Computed values

amorphous InGaZnO4 (cooled at 3 K/ps), O atom (neighbours Ga at 1.81 Å (which has 4 O), Ga at 1.85 Å (4 O), Zn at 1.95 Å (4 O)), defect-free, quenched sample 4, 1 eV broadening, energy scale calibrated to ZnO's measured peak; LAK with a full core hole on r2SCAN geometries (remark: such values missed their lab check; a learned potential made the glass); rising-edge energy at 0.25 Mb in the O K-edge absorption spectrum: 532.51 eV; O K-edge XAS centroid (528–548 eV): 538.92 eV; X-ray absorption peak energy Ep (O K edge, 1st of 3 peaks): 534.3 eV; energy of the 2nd of 3 peaks in the O K-edge XANES: 537.9 eV; O K-edge absorption peak energy (3rd of 3 peaks): 542.1 eV